Within r²SCAN+D3(BJ), Ge substituting for In (next to 1 In and 3 Te) in In3GaTe2Se2 [P3m1] (1 in 12) (remark: doubtful: the moment doesn't fit the electron count, so bands are partly filled on this k-mesh) is found to have a cell spin magnetic moment of 0.646 Bohr magnetons and a largest atomic spin magnetic moment of 0.071 Bohr magnetons. Within r2SCAN, a neutral vacancy on the sulfur sublattice (site 2 of 3) in SnTiS₃Se [P3m1] (24-atom simulation cell) is found to have a cell spin magnetic moment of 2 Bohr magnetons and a largest atomic spin magnetic moment of 0.561 Bohr magnetons. Within PBE, N substituting for O (next to 1 W) in WMoO6 [P4mm] (1 in 24) is found to have a cell spin magnetic moment of 1 Bohr magnetons and a largest atomic spin magnetic moment of 0.207 Bohr magnetons. Au substituting for Cd in defect chalcopyrite CdAl2Se4 [I-4] (1 in 5) was studied in PBEsol (remark: doubtful: the moment doesn't fit the electron count, so bands are partly filled on this k-mesh), where its cell spin magnetic moment equals 0.557 Bohr magnetons and its largest atomic spin magnetic moment equals 0.119 Bohr magnetons. Within PBE, nitrogen incorporated on the oxygen sublattice (3-fold site) in M'-yttrium tantalate [P2/c] (doped with 3.12% nitrogen) is found to have a cell spin magnetic moment of 1 Bohr magnetons and a largest atomic spin magnetic moment of 0.544 Bohr magnetons. A neutral vacancy on the yttrium sublattice (site 1 of 2) in AlScY₂N₄ [P2/m] (32-atom simulation cell) was studied in PBEsol (remark: doubtful: the moment doesn't fit the electron count, so bands are partly filled on this k-mesh), where its cell spin magnetic moment equals 1.538 Bohr magnetons and its largest atomic spin magnetic moment equals 0.129 Bohr magnetons. Within PBEsol, C substituting for N (next to 2 In and 4 Sc) in ScInN2 [P4/mmm] (1 in 16) (remark: doubtful) is found to have a cell spin magnetic moment of 0.095 Bohr magnetons and a largest atomic spin magnetic moment of 0.013 Bohr magnetons. Within PW91, Bi substituting for Hf (site 1 of 2) in Hf3ZrO8 [I-42m] (1 in 6) is found to have a cell spin magnetic moment of 0.959 Bohr magnetons and a largest atomic spin magnetic moment of 0.157 Bohr magnetons.